Al2 In3 N5 (#160), on the lattice of In3Ga2N5 | HSE | calculated E<sub>gap</sub> 1.29 eV [lab value: Al0.40In0.60N (alloy, P63mc): optical gap = 2.3 eV (film, 298 K, apparent gap, high residual carrier concentration, optical transmittance)]